Computed values

Calculations on Cd$_2$MnTe$_3$ in I$\bar{4}$m2, no. 119 with derived from the RPA on the spins' coupling (on r²SCAN+U's orbitals) yield a lead of the best antiparallel order over parallel spins by the RPA of 23 meV per magnetic atom.